[HSE06] zinc-blende SiGe, interstitial gallium (Gaᵢ) diffusion, an ordered alloy, path: the lowest for long-range travel, charge +1 (remark: not checked against measurements): ΔP_min, lowest principal value of the transition-state elastic dipole tensor less the orientational average of the ground-state one (P > 0 for expansion) = -8.2 eV, intermediate principal value of the saddle-point elastic dipole tensor relative to the orientation-averaged ground state (positive = expansive) = 6.8 eV, largest principal value of the saddle-point elastic dipole tensor relative to the orientationally averaged ground-state dipole tensor (positive for lattice expansion) = 6.8 eV
[scalar-relativistic PBE0] V–La pair (neutral atoms, isolated), lowest electronic state found, relative to the separate atoms (remark: not checked against measurements): pair interaction energy at an interatomic distance of 0.7 Å = 624.0 eV, pair interaction energy at an interatomic distance of 0.8 Å = 388.7 eV, pair interaction energy at an interatomic distance of 0.9 Å = 243.5 eV, pair interaction energy at an interatomic distance of 1 Å = 150.4 eV, pair interaction energy at an interatomic distance of 1.1 Å = 95.28 eV, pair interaction energy at an interatomic distance of 1.2 Å = 61.10 eV
[r2SCAN ΔSCF on r2SCAN+rVV10 geometries] bare GaAs (110) substrate, O atom (bonded to H and C, and to Ga of the surface) of intact adsorbed MeOH, coverage 0.74 per nm² (remark: not checked against measurements): ΔBE(O 1s) vs. O bonded to H and C in MeOH(g) = -0.53 eV, initial-state part of the O 1s shift (relative to O bonded to H and C in gaseous MeOH) = 2.39 eV, final-state (screening) part of the O 1s shift (relative to O bonded to H and C in gaseous MeOH) = -2.92 eV
[r2SCAN + T-matrix and Boltzmann transport] zinc-blende InP (F-43m), S on P's site, charge +1, no free-carrier scattering, 1e20 defects/cm³ (remark: this method missed its lab check on dopants that give free carriers; the defect's scattering is probably a little low): phonon thermal conductivity degradation (T = 300 K) = 29 %, additional thermal resistivity at 300 K = 6.3 m K/kW
[scalar-relativistic r2SCAN] N–Hf pair (neutral atoms, isolated), lowest electronic state found, relative to the separate atoms (remark: not checked against measurements): pair interaction energy at an interatomic distance of 0.2 Å = 8008.4 eV, pair interaction energy at an interatomic distance of 0.25 Å = 4872.1 eV, pair interaction energy at an interatomic distance of 0.3 Å = 3167.2 eV, pair interaction energy at an interatomic distance of 0.35 Å = 2127.2 eV, pair interaction energy at an interatomic distance of 0.4 Å = 1464.3 eV, pair interaction energy at an interatomic distance of 0.45 Å = 1035.5 eV
[transition-state theory on RPBE//r2SCAN+rVV10] Al(111) at a terrace loading of 3.6 Br/nm², etch step *AlBr + *Br → AlBr2(g) (the Al is an adatom, and takes Br from the terrace), 1.10 nm² cell (remark: not checked against measurements; another form of the site takes a further ligand with no barrier; the products lie above the transition state; the saddle may be that of another motion): log10 k_forward (s⁻¹) from the initial state, 25 °C = 11.3, log10 k_forward (s⁻¹) from the initial state, 250 °C = 11.7, log10 k_forward (s⁻¹) from the initial state, 600 °C = 11.9
[r²SCAN] amorphous In-Ga-Zn oxide (In:Ga:Zn = 1:1:2), Ga atom (bonded to 4 O; 3.25 Å from the defect) at an O vacancy (charge 0; the missing O was bonded to 1 Ga and 2 Zn; nearest metals Ga at 1.5 Å, Zn at 1.6 Å, Zn at 1.7 Å, Zn at 3.2 Å and Ga at 3.3 Å) (remark: such values missed their lab check; a learned potential made the glass): ⁷¹Ga quadrupolar coupling constant C_Q = 13.3 MHz, quadrupolar asymmetry = 0.69
[r2SCAN-D4/SMD//B3LYP-D4] scission of the Si–N bond in a corner SiF-NH moiety of the Si₄(NH)₆ cage, a molecular model of silicon nitride with H substituents at the remaining corners, by aqueous HF₂⁻, 3 further explicit waters, etchant at 1 mol/L, associative path (remark: this method missed its lab check): ΔGRC relative to isolated reactants (T = 25 °C) = 24.1 kJ mol⁻¹, ΔG‡(TS1) vs. separated reactants (Si–F formation + H transfer, 25 °C) = 30.3 kJ mol⁻¹, free-energy difference at 25 °C (first intermediate, an adduct, minus separated reactants) = -32.6 kJ mol⁻¹, Gibbs free energy of the second intermediate (adduct) relative to the separated reactants at 25 °C = -36.0 kJ mol⁻¹, relative free energy of TS2 at 25 °C (Si-N cleavage, separated reactants taken as zero) = -32.1 kJ mol⁻¹, G_rel of the product complex (25 °C, reference: infinitely separated reactants) = -113.3 kJ mol⁻¹
[r²SCAN] Ru_i in amorphous Si₄O₅N₂, charge +1, Fermi level at mid-gap, mean over cells' lowest sites (remark: not checked against measurements; a learned potential made the glass): formation energy in the Ru-rich limit (bulk Ru reference) = 3.52 eV, solution energy referenced to the isolated Ru atom = -2.75 eV
[ωB97M-V//r2SCAN+rVV10] SiF₄ on a chlorinated rutile TiO₂(110) slab with 2.6 terminal and 2.6 bridging Cl per square nanometre, coverage 0.87 per nm², intact (remark: not checked against measurements; depends on the slab's thickness; at best metastable, as a reacted form is lower in r2SCAN+rVV10): E_ads (negative for stable adsorption) = -0.77 eV
[PBEsol on rescaled r2SCAN geometries] added fluorine atom in amorphous MoN, in one cell, at the highest saddle of the easiest endless path, with nearby atoms Mo 2.06, Mo 2.07, Mo 2.14, N 2.21, N 2.23, N 2.33, Mo 2.51 Å away, without zero-point energy (remark: not checked against measurements; for H in metallic glasses such barriers are mostly above the measured ones; a learned potential made the glass): activation energy Qp for permeation from gaseous F₂ on a per-atom basis = -0.19 eV
[ωB97X-D3(BJ)] metathesis reaction GeH₄ + SiH₃N(CH₃)₂ → GeH₃N(CH₃)₂ + SiH₄ in the gas phase: entropy of reaction at 298 K and 1 bar = -3.3 J/(mol K), ZPE correction to ΔH_rxn = -1.3 kJ mol⁻¹
[optB88-vdW//rev-vdW-DF2] the reaction Al(CH3CH(CH2)CH3)2(CH3CH(CH3)O)* → Al(CH3CH(CH2)CH3)(CH3CH(CH3)O)* + CH3CH(CH2)CH3* on Al-terminated Al3Ti(110) (remark: the same calculation in rev-vdW-DF2 missed its lab check; no saddle, as the path falls straight to the products): energy barrier of the proposed pathway from the adsorbed reactant = 0.03 eV, maximum energy along the proposed reaction path, relative to the gas-phase reactant = -2.08 eV
[PBEsol + a wind-force scattering model] Zr3Al (Pm-3m), jump of one host Zr atom into a neighboring Zr vacancy, 3.1 Å jump with fractional vector 0.5, 0, 0.5 (remark: the same calculation in r2SCAN missed its lab check; its sign is often wrong in transition metals): K (= Z*w·ρ, j ∥ jump direction, negative along the electron flow) = 210 μΩ-cm
[HSE06] interstitial H near the interface of SiO2 on the polar faces of 4H-SiC, 1.5 Å into the amorphous SiO2 from interface 2, the C face, (000-1), of 4H-SiC against SiO2, bonded to 2 O at charge +1, bonded to 1 O at charge -1 (remark: one site in one model; a metastable level; includes a wider rearrangement of the stack; the H stays a proton, with its electrons on the stack's own atoms; not converged with the cell's size; its depth differs with its charge; this method missed its lab check): (0/-1) charge transition level above the VBM of 4H-SiC = 1.32 eV, 0/-1 transition level below the CBM of 4H-SiC = 1.81 eV, E(0/-1) − EV, with EV of amorphous SiO₂ = 3.61 eV, energy from the 0/-1 transition level up to the amorphous SiO₂ CBM = 3.86 eV
[vdW-DF2] SiCl₄ on the (0001) surface of θ-TaN with a full NH layer in the positions of the next N, coverage 1.12 per nm², intact (remark: not checked against measurements; an idealized termination): E_ads (negative for stable adsorption) = -0.40 eV
[r²SCAN] polar orthorhombic (Pca21) ZrO2 with Gd on 6.25% of the cation sites and compensating vacancies on 1.56% of the O sites, (111) film at 0% biaxial strain, one quasi-random Zr30Gd2O63 cell, uniform polarization reversal through the tetragonal structure (remark: the same calculation in r2SCAN+rVV10 missed its lab check; real films switch at far lower fields): intrinsic coercive field from the maximum slope of the switching path, forward = 5.8 MV/cm, intrinsic Ec from the steepest slope of the path (backward) = 4.7 MV/cm
[r2SCAN+rVV10//PBE0-D3(BJ)] the gas-phase reaction AlH(N(CH3)2)2 → AlH(N(CH3)2)(CH3N) + CH3 (remark: not checked against measurements): ΔH_rxn at 298 K = 326.5 kJ mol⁻¹
[r2SCAN+rVV10] methylated amorphous SiO2 (a model of SiOCH), with 2.8 Si-CH3 and 1.4 OH per nm², inhibitor layer of methanesulfonic acid (bound by MeSO3H + OH* → CH3SO3* + H2O), 1.45 nm² cell (remark: this method missed its lab check on layers' densities and losses; another form might fill its gaps; one patch of a glass that a learned potential made; the slab may have a lower form): full-layer coverage, until sites run out or further molecules gain over 0.5 eV less than the first = 0.7 molecules per nm²
[PBEsol + dilute-defect thermodynamics] Al₅Mo (R-3c), 0.2 at.% excess Mo (remark: the same calculation in r2SCAN missed its lab check on diffusion in compounds): Q_eff for basal-plane diffusion via Al vacancies at 300 °C, E_f + Em = 1.00 eV, effective activation energy for diffusion in the basal plane via the Al antisite-vacancy pair at 300 °C (formation + migration) = 9.82 eV, effective activation energy for diffusion in the basal plane via the Mo antisite-vacancy pair at 300 °C (formation + migration) = 2.11 eV, Ea,eff(Al_i, basal, 300 °C), formation + migration = 5.11 eV
[r²SCAN] Cu-Cu contact between fcc (111) faces with interfacial Cl at 12 at/nm², listed from the bottom up, close-packed rows parallel, the two leads aligned (remark: an idealized interface): Bader charge of interlayer Cl, averaged over atoms = -0.53 e, minimum Cl-Cu distance = 2.36 Å
[HISS] β-gallia, Cᵢ center, net spin 0 μB at charge +4 and 1 μB at charge +3 (remark: one charge is never the lowest (negative U); such values missed their lab check): E_abs for electron photoemission to the conduction band from q = +3 (vertical) = 4.45 eV
[PBE0-D3(BJ)//ωB97X-D3(BJ)] gaseous TaF2, name: tantalum difluoride (remark: the doublet is spin-contaminated, so the true gap may differ much; a ground state's spin is unsure): ΔEel(quartet → doublet) = 0.23 eV
[r2SCAN ΔSCF on r2SCAN+rVV10 geometries] Mo(110), with half a layer of O in threefold hollows (2×1), C atom (bonded to H, O and 2 C) of intact adsorbed AlMe2(OiPr), coverage 0.89 per nm² (remark: not checked against measurements; at best metastable, as a reacted form is lower): core-level C 1s binding-energy shift (relative to C bonded to H, O and 2 C in gaseous AlMe2(OiPr), after adding the adsorbate-free surface's work function) = -0.69 eV, initial-state part of the C 1s shift (relative to C bonded to H, O and 2 C in gaseous AlMe2(OiPr), after adding the adsorbate-free surface's work function) = 1.39 eV, final-state (screening) part of the C 1s shift (relative to C bonded to H, O and 2 C in gaseous AlMe2(OiPr), after adding the adsorbate-free surface's work function) = -2.08 eV
[rev-vdW-DF2] Nb_Si in TiSi₂(111) (C54 phase, Si termination, depth 3.1 Å), axes a < b < c (remark: this method missed its lab check on pure metals; the clean surface is partly reconstructed): substitutional formation energy E_form (Nb supplied by solid niobium, Si removed to solid silicon) = 0.91 eV, energy of the impurity at this site relative to the same kind of site 4.4 Å deep (negative means more stable here) = -0.55 eV
[LAK ΔSCF on r2SCAN geometries] Mo(110)/a-Al₂O₃/Mo(110) MIM structure with 6.2 added oxygen atoms per nm², O atom (bonded to 1 Si at 1.63 Å and 2 Al at 1.78 to 2.00 Å; bonded to the added Si; 3.3 Å into the amorphous Al2O3 from the electrode's outer plane) at Si on Al's site (2.9 Å into the amorphous Al2O3 from the electrode's outer plane) in a stack (remark: atoms' shifts narrowly missed their lab check; one small model of the interface; the stack has a lower, rebuilt form; includes a wider rearrangement of the stack; the oxide's binding energies are probably too high): O 1s core-level binding energy referenced to EF and calibrated against one experimental peak = 533.37 eV
[HSEsol] InGaZnO₄ (indium gallium zinc oxide) (P2/m), Li_Zn–Sn_Ga, with its cations ordered, in its lowest form at each charge (remark: not checked against measurements): defect relaxation volume for q = 0 = 5.0 Å^3, strain derivative of the formation energy in charge state 0 under tensile biaxial strain in the (001) plane = -52 meV/%, strain derivative of the defect formation energy under uniaxial tension along [100], charge state 0 = -18 meV/%
[ωB97M-V without VV10//ωB97X-D3(BJ)] gaseous Mo(NtBu)H, name: (tert-butylimido)hydridomolybdenum (remark: not checked against measurements): mean electronic polarisability at zero frequency = 17.2 Å^3
[RPBE at r2SCAN's lattice] alpha-aluminium oxide, P_Al center, charge +2, C3 symmetry: mean P–O distance (defect P to 3 O neighbours) = 1.698 Å
[scalar-relativistic MP2] Be–C pair (neutral atoms, isolated), lowest electronic state found, classical scattering by the repulsive part of the potential, by centre-of-mass energy (remark: not checked against measurements): momentum-transport cross section for collisions at 100 eV = 0.906 Å², momentum-transport cross section for collisions at 300 eV = 0.384 Å², momentum-transport cross section for collisions at 1000 eV = 0.130 Å², momentum-transport cross section for collisions at 3000 eV = 0.0365 Å²
[r2SCAN ΔSCF on r2SCAN+rVV10 geometries] clean m-HfO₂(-111), surface Hf atom (bonded to 6 O, and to N of the adsorbate; 1.2 Å below the adsorbate-free surface's top heavy atom) beside reacted SiH2(NHtBu)2 (split into C4H12NSi (on Hf and O) and C4H10N (on Hf)), coverage 0.76 per nm² (remark: its lab check passed, but had no case like this; its calibration, in a metal, may not carry over; other products may be lower; less sure for a transition metal in a compound): Hf 4f7/2 binding energy (referenced to the vacuum level of the adsorbate-free surface, calibrated to one measured line) = 21.12 eV
[B2GP-PLYP-D3(BJ)//ωB97X-D3(BJ)] gas-phase ion-pair formation e⁻ + (CH2SiCl2)2 → C2H3Cl4Si2⁺ (SMILES Cl[Si]1(Cl)[CH][Si](Cl)(Cl)C1) (rearranged) + H⁻ + e⁻, parent molecule: 1,1,3,3-tetrachloro-1,3-disilacyclobutane (remark: not checked against measurements): thermodynamic energy threshold E_thr at 0 K = 12.10 eV